Calculated properties

MgTiPd2Bi2 (I-42d, #122) by r2SCAN shifted to the HSE06 gap with spin–orbit coupling → ordinary refractive index at 589 nm 4.04, refractive index at 589 nm for light polarized along c 4.05